When interstitial hydrogen in amorphous indium gallium zinc oxide (In:Ga:Zn = 10:1:1) (177-atom sample no. 6) is calculated with DD-PBE0 + transition-state theory with r2SCAN prefactors (remark: a learned potential made the glass; the activation energy is too high, to judge by measurements), the activation energy of the defect's diffusivity (charge +1, 100 to 400 °C) is 1.21 eV and the log10 of the diffusivity's Arrhenius prefactor in cm²/s (charge +1, 100 to 400 °C) is -1.3.
When interstitial hydrogen in amorphous indium gallium zinc oxide (In:Ga:Zn = 2:3:1) (174-atom sample no. 4) is calculated with HSE06 (relaxed in HSE06) + transition-state theory with r2SCAN prefactors (remark: a learned potential made the glass; the activation energy is too high, to judge by measurements), the activation energy of the defect's diffusivity (charge +1, 100 to 400 °C) is 1.24 eV and the log10 of the diffusivity's Arrhenius prefactor in cm²/s (charge +1, 100 to 400 °C) is -2.2.
When O-site vacancy in 2:1 Ga:Zn amorphous oxide (cation atomic ratio) (168-atom sample no. 5) is calculated with HSE06 + transition-state theory with r2SCAN prefactors (remark: a learned potential made the glass; not checked against measurements; a lower path may be missing), the activation energy of the defect's diffusivity (charge +2, 100 to 400 °C) is 1.34 eV and the log10 of the diffusivity's Arrhenius prefactor in cm²/s (charge +2, 100 to 400 °C) is -3.0.
When interstitial H in amorphous In-Zn oxide (In:Zn = 2:1) (168-atom sample no. 1) is calculated with DD-PBE0 + transition-state theory with r2SCAN prefactors (remark: a learned potential made the glass; the activation energy is too high, to judge by measurements), the activation energy of the defect's diffusivity (charge +1, 100 to 400 °C) is 1.29 eV and the log10 of the diffusivity's Arrhenius prefactor in cm²/s (charge +1, 100 to 400 °C) is -0.5.